Compound; Symmetry; Theory; Remark; Result; measured
Ga4SbAs3; P-43m; HSE06; -; computed band gap 0.83 eV; GaAs0.75Sb0.25 (alloy, F-43m): band gap 1.08 eV (film, 300 K, photoemission)
chromium(III) iodide; P63/mcm; r2SCAN+U+rVV10; -; "shear elastic modulus 6 GPa; Young's modulus of elasticity 16 GPa"; -
Y6CdTl5; Cmmm; r2SCAN; the magnetic order is undecided; magnetization M 0.09 μB/atom; -
Al2Sn2O7; C2/c; HSE06; without LO-TO splitting; ω_max(Γ) 887 cm-1; -